Formula & Case & Method & Remark & Result \\
\hline
a-SiO2 with 4.1 OH/nm² & etch step (*O)2Si(OH)2 + HF(g) → (*O)2SiF(OH) + H2O(g) (HF replacing OH), at a site where one Si atom starts bonded to O at 1.60, O at 1.63, O at 1.64, O at 1.64 Å, 1.45 nm² cell & r2SCAN+rVV10 & one patch of a glass that a learned potential made; one site of one small amorphous model; the surface is metastable, as it has a lower form & Si-F separation at the saddle point (bond formed in the reaction) 2.11 angstrom; O-H separation at the saddle point (bond formed in the reaction) 1.11 angstrom; r(F-H) at the TS, bond broken 1.28 angstrom; r(Si-O) at the TS, bond broken 1.74 angstrom; lower limit of the imaginary vibrational frequency at the transition state 556 cm^-1 \\
Si(111) with one H bonded to every outermost Si atom & etch step (*Si)SiF3 + HF(g) → *SiH + SiF4(g) (HF breaking the last Si-Si back bond; once the site has reacted with 2 HF), 1.15 nm² cell & r2SCAN+rVV10 & - & Si-F separation at the saddle point (bond formed in the reaction) 1.90 angstrom; Si-H separation at the saddle point (bond formed in the reaction) 1.87 angstrom; r(F-H) at the TS, bond broken 1.16 angstrom; r‡(Si-Si), bond cleaved in the reaction 2.68 angstrom; lower limit of the imaginary vibrational frequency at the transition state 993 cm^-1 \\